Calculated properties

Formula  Space group  Theory  Remark  Elastic constant C11 [GPa]  Elastic constant C12 [GPa]  Elastic constant C44 [GPa]
cubic Al$_4$Ir$_3$Pt  Im$\bar{3}$m  HISS  doubtful: the cell is unstable against strain in DFT  237.6  260.5  138.9